Calculated properties

Q: What does MACE-MPA-0 (machine-learned potential) give for Ge5S2Se2Te [Cm] (remark: doubtful: it relaxed to a cell whose proportions differ from the given one's by over 8%; without LO-TO splitting)?
A: The top zone-centre optical mode is 246 cm-1.

Q: What does PET-OMat-S (machine-learned potential) give for Ga1 Mg1 Zn1 [No. 187] (remark: without LO-TO splitting)?
A: The top zone-centre optical mode is 197 cm-1.

Q: What does DFT-PBEsol give for In1 Pd2 Th2 [No. 127] (remark: without LO-TO splitting)?
A: The top zone-centre optical mode is 164 cm-1.

Q: What does DFT-PBEsol give for Ag2 Pd5 [No. 15] (remark: without LO-TO splitting)?
A: The top zone-centre optical mode is 214 cm-1.

Q: What does PET-OMAD-S+D3(BJ) (machine-learned potential) give for Be2CdSe3 [Fdd2] (remark: without LO-TO splitting)?
A: The top zone-centre optical mode is 547 cm-1.

Q: What does SevenNet-l3i5 (machine-learned potential) give for Br2 Cs2 I4 Ta1 [No. 12] (remark: without LO-TO splitting)?
A: The top zone-centre optical mode is 183 cm-1.

Task: estimate the SevenNet-l3i5 (machine-learned potential) result for Ni6 Sc2 Si1 [No. 12] (remark: without LO-TO splitting).
Answer: top zone-centre optical mode 458 cm-1

Task: estimate the PET-MAD-S 1.6 (machine-learned potential) result for Ir8 W1 [No. 139] (remark: without LO-TO splitting).
Answer: top zone-centre optical mode 187 cm-1

Q: What does DFT-PBEsol give for La4 Mg3 Sc1 [No. 123] (remark: without LO-TO splitting)?
A: The top zone-centre optical mode is 205 cm-1.

Q: What does SevenNet-0 (machine-learned potential) give for Ca1 Cs2 I4 [No. 139] (remark: without LO-TO splitting)?
A: The top zone-centre optical mode is 153 cm-1.

Task: estimate the DFT-PBEsol result for Ag1 Au2 Ge1 Sr1 [No. 44] (remark: without LO-TO splitting).
Answer: top zone-centre optical mode 206 cm-1

Q: What does PET-OMat-S (machine-learned potential) give for Hf1 N4 Ti1 Zr2 [No. 99] (remark: without LO-TO splitting)?
A: The top zone-centre optical mode is 593 cm-1.

Q: What does DFT-PBEsol give for RbK2SnSb3 [Cm] (remark: without LO-TO splitting)?
A: The top zone-centre optical mode is 169 cm-1.

Q: What does EAM (force field) give for Ag9 Cu1 [No. 12] (remark: without LO-TO splitting)?
A: The top zone-centre optical mode is 183 cm-1.

Task: estimate the DFT-PBEsol result for Au1 Bi1 Sn2 [No. 166] (remark: without LO-TO splitting).
Answer: top zone-centre optical mode 118 cm-1

Task: estimate the PET-OMAD-S (machine-learned potential) result for Se1 Te1 Tl1 Y1 [No. 187] (remark: without LO-TO splitting).
Answer: top zone-centre optical mode 205 cm-1

Q: What does PET-MAD-S 1.6 (machine-learned potential) give for Ba1 Ca1 Sn2 Zn2 [No. 164] (remark: doubtful: it relaxed to a cell whose proportions differ from the given one's by over 8%; without LO-TO splitting)?
A: The top zone-centre optical mode is 183 cm-1.

Task: estimate the DFT-PBEsol result for Pd8AuZn2 [C2/m] (remark: without LO-TO splitting).
Answer: top zone-centre optical mode 220 cm-1

Task: estimate the rVV10 result for NaAlP2Se6 [C2] (remark: without LO-TO splitting).
Answer: top zone-centre optical mode 443 cm-1

Task: estimate the PET-OMat-S (machine-learned potential) result for Ba4 S2 Sb1 [No. 63] (remark: without LO-TO splitting).
Answer: top zone-centre optical mode 196 cm-1

Task: estimate the DFT-PBEsol result for CaLa5Au6 [Immm] (remark: without LO-TO splitting).
Answer: top zone-centre optical mode 161 cm-1

Task: estimate the DFT-PBEsol result for Ba6 Ni1 Sr8 [No. 148] (remark: without LO-TO splitting).
Answer: top zone-centre optical mode 138 cm-1

Task: estimate the EAM (force field) result for Mg3 Zr4 [No. 176] (remark: without LO-TO splitting).
Answer: top zone-centre optical mode 305 cm-1

Q: What does MACE-MPA-0 (machine-learned potential) give for Mg4Ag3Sn [R-3m] (remark: without LO-TO splitting)?
A: The top zone-centre optical mode is 209 cm-1.

Task: estimate the DFT-PBEsol result for YCuZn [P-62m] (remark: without LO-TO splitting).
Answer: top zone-centre optical mode 194 cm-1

Q: What does DFT-PBEsol give for Cu1 O6 Y3 [No. 2] (remark: without LO-TO splitting)?
A: The top zone-centre optical mode is 632 cm-1.

Q: What does SevenNet-l3i5 (machine-learned potential) give for Ga1 P1 Rb1 [No. 12] (remark: without LO-TO splitting)?
A: The top zone-centre optical mode is 271 cm-1.

Q: What does PET-OMat-S (machine-learned potential) give for Be1 Cd2 Se1 Te2 [No. 119] (remark: without LO-TO splitting)?
A: The top zone-centre optical mode is 436 cm-1.

Q: What does DFT-PBEsol give for Ca1 Te3 Y2 [No. 71] (remark: without LO-TO splitting)?
A: The top zone-centre optical mode is 208 cm-1.

Task: estimate the DFT-PBEsol result for Ba1 Fe1 N3 [No. 12] (remark: without LO-TO splitting).
Answer: top zone-centre optical mode 1830 cm-1

Q: What does DFT-r2SCAN give for Cr2 Mo1 N4 Nb1 [No. 156] (remark: without LO-TO splitting)?
A: The top zone-centre optical mode is 636 cm-1.

Q: What does DFT-PBEsol give for TiW2NbO8 [Cmm2] (remark: without LO-TO splitting)?
A: The top zone-centre optical mode is 762 cm-1.